Calculated properties

near-interfacial V_O in an amorphous Al2O3/In3GaZn2O8 bilayer, both layers amorphous, 1.4 Å into the amorphous Al2O3 from interface 2, total charge +1, reaction: H in the O vacancy → the vacancy + H on a nearby anion
functional: DFT (r2SCAN)
remark: one path at one site in one model; the products have a lower arrangement; only H's modes are counted; not checked against measurements
zero-point correction to the forward barrier (with hydrogen): -0.043 eV
zero-point correction to the forward barrier (with deuterium): -0.030 eV
zero-point correction to the reverse barrier (with hydrogen): -0.145 eV
zero-point correction to the reverse barrier (with deuterium): -0.103 eV
zero-point correction to the reaction energy (with hydrogen): 0.102 eV
zero-point correction to the reaction energy (with deuterium): 0.072 eV